Computed values

Within DFT-PBEsol, Ta₅Al (space group Cmmm, No. 65) is found to have an average DOS within approximately ±0.2 eV of the Fermi level of 0.924 states/eV per atom, an isotropic shear modulus μ (Hill approximation) of 63.10 GPa, a Hill Young's modulus EH of 170.6 GPa, a Voigt-Reuss-Hill Poisson ratio ν_VRH of 0.352, an aggregate compressional wave velocity VP of 4.305 km/s and an aggregate shear-wave velocity VS of 2.058 km/s. InGa2N2As (space group Imm2) (-0.75% biaxial strain in the (001) plane) was studied in MS-PBEl, where its average DOS within approximately ±0.2 eV of the Fermi level equals 0.150 states/eV per atom, its energy relative to the unstrained structure equals 0.604 meV per atom and its ⟨σ∥⟩ (tension positive) equals -0.901 GPa. CaLa₂Al₂ (space group Cmmm, No. 65) was studied in DFT-PBEsol, where its average DOS within approximately ±0.2 eV of the Fermi level equals 1.344 states/eV per atom, its isotropic shear modulus μ (Hill approximation) equals 16.96 GPa, its Hill Young's modulus EH equals 42.97 GPa, its isotropically averaged Drude plasma energy equals 2.702 eV, its directionally averaged resistivity–mean free path product equals 18.87 10⁻¹⁶ Ω m² and its Voigt-Reuss-Hill Poisson ratio ν_VRH equals 0.267. Within r2SCAN-L, LaRu₂Zn₂C (space group P4/mmm, No. 123) is found to have an average DOS within approximately ±0.2 eV of the Fermi level of 0.506 states/eV per atom. Within DFT-r2SCAN, Li3In (space group Fm-3m) (at 3 GPa) is found to have an average DOS within approximately ±0.2 eV of the Fermi level of 0.354 states/eV per atom and an average Fermi velocity of 9.335 10⁵ m/s. Within DFT-HSE06, SrCaN₄ (space group C2, No. 5) (uniaxial strain ∥ [010]: +2%, transverse dimensions constant) is found to have an average DOS within approximately ±0.2 eV of the Fermi level of 0.371 states/eV per atom, an energy relative to the unstrained structure of 1.405 meV per atom and a σ (uniaxial, tension positive) of 1.579 GPa. SrLaIr (space group P3m1) was studied in TPSS, where its average DOS within approximately ±0.2 eV of the Fermi level equals 0.484 states/eV per atom. Within DFT-HSE06, AgCu₂Br₄ (space group I4̄, No. 82) is found to have an average DOS within approximately ±0.2 eV of the Fermi level of 0.756 states/eV per atom. Hf₂Sn (space group Cmmm, No. 65) (+2% biaxial (100) strain at constant perpendicular cell length) was studied in r2SCAN-L, where its average DOS within approximately ±0.2 eV of the Fermi level equals 0.725 states/eV per atom. Within DFT-HSE06, SrGaN (space group P4/nmm, No. 129) (uniaxial strain ∥ [100]: -3%, transverse dimensions constant) is found to have an average DOS within approximately ±0.2 eV of the Fermi level of 0.150 states/eV per atom, an energy relative to the unstrained structure of 6.434 meV per atom and a σ (uniaxial, tension positive) of -3.787 GPa. Within DFT-PBEsol, HfPd₆Cd (space group P4/mmm, No. 123) (at the lattice parameters of HfPd₆In) is found to have an average DOS within approximately ±0.2 eV of the Fermi level of 0.751 states/eV per atom. TaPt (space group P4/nmm, No. 129) (biaxially strained by +1.5% in the (100) plane) was studied in MS-B86bl, where its average DOS within approximately ±0.2 eV of the Fermi level equals 0.446 states/eV per atom, its average Fermi velocity equals 5.808 10⁵ m/s, its energy relative to the unstrained structure equals 5.602 meV per atom and its ⟨σ∥⟩ (tension positive) equals 3.424 GPa. YMoSi (space group P4/nmm, No. 129) was studied in DFT-r2SCAN, where its average DOS within approximately ±0.2 eV of the Fermi level equals 0.560 states/eV per atom, its spin polarization near the Fermi level equals -39.05 % and its largest on-site spin moment equals 0.181 μB. Within DFT-r2SCAN, TiZrWN₃ (space group P6̄, No. 174) is found to have an average DOS within approximately ±0.2 eV of the Fermi level of 0.510 states/eV per atom, an isotropically averaged Drude plasma energy of 3.304 eV, an unscreened plasma energy in the basal plane of 3.480 eV, a Drude plasma frequency for light polarized along c of 2.920 eV, a directionally averaged resistivity–mean free path product of 15.25 10⁻¹⁶ Ω m² and an ab-plane ρ × λ of 14.09 10⁻¹⁶ Ω m². AlBAsSb (space group Pmm2, No. 25) (uniaxial strain ∥ [001]: +4.5%, transverse dimensions constant) was studied in DFT (LDA), where its average DOS within approximately ±0.2 eV of the Fermi level equals 0.079 states/eV per atom. Within DFT (LDA), IrSnTe₄ (space group C2/m, No. 12) ([001] axis strained uniaxially by +1.5%) is found to have an average DOS within approximately ±0.2 eV of the Fermi level of 0.419 states/eV per atom, an energy relative to the unstrained structure of 1.675 meV per atom and a σ (uniaxial, tension positive) of 1.287 GPa. Pt₅Sn (space group P6̄2m, No. 189) was studied in r2SCAN+D3(BJ), where its average DOS within approximately ±0.2 eV of the Fermi level equals 0.713 states/eV per atom. Within DFT-PBEsol, InGa2BSb4 (space group Pm) (remark: doubtful: the average over energy may be far from the value at the Fermi level itself, and can even change the other way) is found to have an average DOS within approximately ±0.2 eV of the Fermi level of 0.068 states/eV per atom. Zr₂AuZn (space group I4/mmm, No. 139) was studied in DFT-PBEsol, where its average DOS within approximately ±0.2 eV of the Fermi level equals 0.885 states/eV per atom, its average Fermi velocity equals 4.857 10⁵ m/s, its isotropic shear modulus μ (Hill approximation) equals 39.50 GPa, its Hill Young's modulus EH equals 107.2 GPa, its C11 equals 152.8 GPa and its C12 equals 94.58 GPa. Within DFT-PBEsol, CuTa₂Sb₃ (space group P4̄m2, No. 115) is found to have an average DOS within approximately ±0.2 eV of the Fermi level of 0.552 states/eV per atom, an isotropic shear modulus μ (Hill approximation) of 82.38 GPa, a Hill Young's modulus EH of 207.0 GPa, a C11 of 206.7 GPa, a C12 of 109.9 GPa and a C13 of 94.65 GPa. TiCuAl₄ (space group P3m1, No. 156) was studied in DFT-HSE06, where its average DOS within approximately ±0.2 eV of the Fermi level equals 0.510 states/eV per atom. Within DFT-PBEsol, K2PtCl6-type Rb₂WCl₆ is found to have an average DOS within approximately ±0.2 eV of the Fermi level of 1.166 states/eV per atom, an isotropic shear modulus μ (Hill approximation) of 7.73 GPa, a Hill Young's modulus EH of 19.77 GPa, a C11 of 22.34 GPa, a C12 of 11.09 GPa and a C44 of 9.57 GPa. orthorhombic NiGe (space group Pnma) (-3% biaxial strain in the (001) plane) was studied in DFT-r2SCAN, where its average DOS within approximately ±0.2 eV of the Fermi level equals 0.349 states/eV per atom and its ⟨σ∥⟩ (tension positive) equals -7.618 GPa. SrFeCoSi₂ (space group I4̄m2, No. 119) (+2.25% biaxial (001) strain at constant perpendicular cell length) was studied in HISS, where its average DOS within approximately ±0.2 eV of the Fermi level equals 0.259 states/eV per atom, its energy relative to the unstrained structure equals 15.63 meV per atom and its ⟨σ∥⟩ (tension positive) equals 6.393 GPa. Ge₃Te (space group P4/mmm, No. 123) was studied in DFT-r2SCAN (remark: doubtful), where its average DOS within approximately ±0.2 eV of the Fermi level equals 0.442 states/eV per atom and its average Fermi velocity equals 8.380 10⁵ m/s. Within DFT-r2SCAN, Ca₂AgMg (space group Amm2, No. 38) is found to have an average DOS within approximately ±0.2 eV of the Fermi level of 0.680 states/eV per atom, an average Fermi velocity of 5.397 10⁵ m/s, an isotropic shear modulus μ (Hill approximation) of 11.33 GPa, a Hill Young's modulus EH of 30.13 GPa, a Voigt-Reuss-Hill Poisson ratio ν_VRH of 0.330 and an aggregate compressional wave velocity VP of 3.883 km/s. Within HSE03, Y₂AgGa (space group Amm2, No. 38) is found to have an average DOS within approximately ±0.2 eV of the Fermi level of 0.678 states/eV per atom and an average Fermi velocity of 3.465 10⁵ m/s. Within TM, AgZn2Al (space group I-4m2) is found to have an average DOS within approximately ±0.2 eV of the Fermi level of 0.309 states/eV per atom and an average Fermi velocity of 11.25 10⁵ m/s. Within r2SCAN+SOC, TaCu₆Al (space group P4/mmm, No. 123) (at the lattice parameters of TaPd₆Al) is found to have an average DOS within approximately ±0.2 eV of the Fermi level of 0.631 states/eV per atom. Within DFT (LDA), HfPt₅ (space group Cmmm, No. 65) is found to have an average DOS within approximately ±0.2 eV of the Fermi level of 0.749 states/eV per atom. BaAs3 (space group C2/m) (+0.8% biaxial strain in the (001) plane) was studied in DFT-PBEsol, where its average DOS within approximately ±0.2 eV of the Fermi level equals 0.113 states/eV per atom, its energy relative to the unstrained structure equals 0.740 meV per atom and its ⟨σ∥⟩ (tension positive) equals 0.577 GPa. Within r2SCAN+rVV10, AgNi₂VS₄ (space group P4̄2m, No. 111) is found to have an average DOS within approximately ±0.2 eV of the Fermi level of 0.559 states/eV per atom, a spin polarization near the Fermi level of -96.31 % and a largest on-site spin moment of 0.735 μB.